Simulation summary

* (0001)-oriented crystalline SiO2 (α-quartz) with 9.7 geminal surface hydroxyls per nm², surface O atom (bonded to Si, and to Hf of the adsorbate; accepting an H bond from O; 0.3 Å above the adsorbate-free surface's top heavy atom) beside reacted Hf(NEtMe)4 (turned into C12H33HfN4 (with H from the slab, on O)), surface coverage 0.70 nm⁻²: r2SCAN ΔSCF on r2SCAN+rVV10 geometries (remark: its lab check passed, but had no case like this; other products may be lower) O 1s XPS peak position on a binding-energy scale zeroed at the adsorbate-free surface's vacuum level and calibrated with one measured line 536.15 eV, O 1s CLS relative to the substrate component -1.85 eV, O 1s CLS in the initial-state approximation, relative to the substrate peak -1.15 eV, final-state contribution to the O 1s core-level shift relative to the substrate peak -0.70 eV